First-principles data

| Formula | Case | Theory | Remark | Result |
|---|---|---|---|---|
| a-GaZnO (Ga:Zn = 1:2) | Zn atom (neighbours O at 1.91, 1.97, 2.00 and 2.13 Å; nearest metal Zn at 2.86 Å; 3.69 Å from the defect) at an O vacancy (charge +2; the missing O was bonded to 1 Ga and 3 Zn; nearest metals Zn at 2.3 Å, Zn at 2.8 Å, Zn at 3.3 Å, Zn at 3.3 Å and Zn at 3.6 Å) | r2SCAN | such values missed their lab check; a learned potential made the glass; includes a lasting rearrangement of the glass | zinc-67 quadrupolar coupling C_Q 24.4 MHz; η (EFG) 0.26 |
| hydroxylated m-HfO2(-111) with 2.3 terminal and 2.3 bridging OH groups per nm² | band of the symmetric C-F stretch of CF bonded to C and two F (mixed with the skeletal bend at C bonded to C and two O; C-C stretch of C bonded to C and two O; one mode per cell) at the reacting site after the step OH* + CF3COOH → O2CCF3* + H2O, computational cell 1.3 nm² in area | PBEsol | not checked against measurements; the product may have lower forms | per-cell infrared absorption intensity for light polarized normal to the surface 13 km/mol |